Computed values

The (101) surface of CoSn2 in I4/mcm (8.2 Å film) was studied in r2SCAN+rVV10, where its vacuum work function equals 4.44 eV. Within DFT (LDA), the L12 Fe<sub>3</sub>Ga(111) surface (6.3 Å thick) is found to have a vacuum work function of 5.20 eV. Within DFT-PBEsol, the Ag4 Sb2 Sr1(10-10) surface in R-3m, rhombohedral (6.8 Å thick) is found to have a vacuum work function of 4.27 eV. the Au1 Sn2(111) surface in Fm-3m, cubic (11.6 Å thick) was studied in r2SCAN+SOC, where its vacuum work function equals 4.18 eV.